Calculated properties

| Formula | Symmetry | Case | Method | Remark | Result |
|---|---|---|---|---|---|
| Al$_2$Co$_3$Mo$_3$ | R32, #155 | silicon on the aluminum site, on 1 of 8 sublattice sites | N12 | - | density of states within about 0.4 eV of the Fermi energy 0.946 states/eV per atom |
| Ir$_3$TiCa$_2$ | P6$_3$/mmc, #194 | - | DFT-r2SCAN | - | density of states within about 0.4 eV of the Fermi energy 0.647 states/eV per atom |
| CuBa$_2$O$_3$ | Immm, #71 | nitrogen on the oxygen site (next to 1 Cu), 6.67% N-doped | DFT-r2SCAN | doubtful: the average over energy may be far from the value at the Fermi level itself, and can even change the other way | density of states within about 0.4 eV of the Fermi energy 0.204 states/eV per atom |
| Sr2Au3Al4Sb | P-4m2 | Zn substituting for Au (4-fold site), 1 in 12 | DFT-r2SCAN | - | density of states within about 0.4 eV of the Fermi energy 0.394 states/eV per atom |
| Pd$_{14}$CrV | P4/mmm, #123 | neutral missing palladium atom (site 2 of 5), 32-atom simulation cell | HSE12s | doubtful: the run may have ended in a false, metastable or unconverged electronic or spin state | density of states within about 0.4 eV of the Fermi energy 0.434 states/eV per atom; electron spin polarization in an energy window around E$_F$ 47.82 %; net spin magnetic moment per cell 5.114 μ_B; largest local spin magnetic moment μ$_{spin}$ 3.768 μ_B |
| Sn$_3$CuBa$_2$ | Fmmm, #69 | neutral missing barium atom (next to 4 Cu and 8 Sn), 24-atom simulation cell | SOGGA | - | density of states within about 0.4 eV of the Fermi energy 0.487 states/eV per atom |
| ZnPtSc | Cmcm, #63 | - | r2SCAN+D3(BJ)-ATM | - | density of states within about 0.4 eV of the Fermi energy 0.455 states/eV per atom |
| Cu$_3$Ni$_4$Co | P2/m, #10 | neutral missing nickel atom (next to 8 Cu and 4 Ni), 32-atom simulation cell | HSE12 | doubtful: the run may have ended in a false, metastable or unconverged electronic or spin state | density of states within about 0.4 eV of the Fermi energy 0.225 states/eV per atom; electron spin polarization in an energy window around E$_F$ -13.00 %; net spin magnetic moment per cell 21.45 μ_B; largest local spin magnetic moment μ$_{spin}$ 2.250 μ_B |
| ordered Ga$_{0.7}$Al$_{0.3}$ | P-1, #2 | neutral oxygen in an interstitial position, 30-atom simulation cell | DFT-PBEsol | doubtful | density of states within about 0.4 eV of the Fermi energy 0.344 states/eV per atom |
| Ti4WAl2C3 | R3m | neutral Ti vacancy (site 1 of 4), 40-atom cell | AM05 | - | density of states within about 0.4 eV of the Fermi energy 0.376 states/eV per atom |
| RhCu2Zn5 | C2/m | - | DFT (LDA) | - | density of states within about 0.4 eV of the Fermi energy 0.282 states/eV per atom |
| B33 AlZr | - | - | DFT-PBEsol | - | density of states within about 0.4 eV of the Fermi energy 0.829 states/eV per atom |
| Zn$_3$Ni$_2$Sr | P6/mmm, #191 | platinum on the nickel site, on 1 of 12 sublattice sites | mBEEF | - | density of states within about 0.4 eV of the Fermi energy 0.462 states/eV per atom |
| HfWRuC | P-6m2 | neutral H interstitial, 32-atom cell | TASK | - | density of states within about 0.4 eV of the Fermi energy 0.440 states/eV per atom |
| Bi$_6$AuPtNi$_2$ | Pm, #6 | - | DFT (LDA) | - | density of states within about 0.4 eV of the Fermi energy 0.474 states/eV per atom |
| Ni$_7$Co | P-6m2, #187 | neutral missing nickel atom (site 3 of 3), 24-atom simulation cell | r2SCAN+rVV10 | - | density of states within about 0.4 eV of the Fermi energy 1.284 states/eV per atom; electron spin polarization in an energy window around E$_F$ -77.41 %; net spin magnetic moment per cell 20.69 μ_B; largest local spin magnetic moment μ$_{spin}$ 2.099 μ_B |
| Pd$_{14}$FeNb | P4/mmm, #123 | - | DFT-PBEsol | - | density of states within about 0.4 eV of the Fermi energy 1.053 states/eV per atom; electron spin polarization in an energy window around E$_F$ -9.14 %; largest local spin magnetic moment μ$_{spin}$ 3.309 μ_B |
| Zn$_4$LaMg$_8$ | I4/mmm, #139 | - | DFT-PBEsol | doubtful | density of states within about 0.4 eV of the Fermi energy 0.359 states/eV per atom |
| AlCuAgSc | F-43m, #216 | neutral silver-on-aluminum antisite defect, 32-atom simulation cell | AM05 | - | density of states within about 0.4 eV of the Fermi energy 0.446 states/eV per atom |
| Ti4AuIn3 | P4/mmm | - | DFT-HSE06 | - | density of states within about 0.4 eV of the Fermi energy 0.618 states/eV per atom |
| In$_3$Au$_4$MgSr$_2$ | C222, #21 | lithium on the gold site (site 1 of 3), on 1 of 12 sublattice sites | HSE12 | - | density of states within about 0.4 eV of the Fermi energy 0.407 states/eV per atom |
| BaZn5 | Cmcm | Ca substituting for Ba, 1 in 4 | DFT-PBEsol | - | density of states within about 0.4 eV of the Fermi energy 0.384 states/eV per atom |
| Cu$_4$AuCa | F-43m, #216 | neutral nitrogen in an interstitial position, 24-atom simulation cell | OFR2 | - | density of states within about 0.4 eV of the Fermi energy 0.347 states/eV per atom |
| tetragonal CsO2 | I4/mmm | Rb substituting for Cs, 1 in 8 | DFT-r2SCAN | - | density of states within about 0.4 eV of the Fermi energy 1.482 states/eV per atom |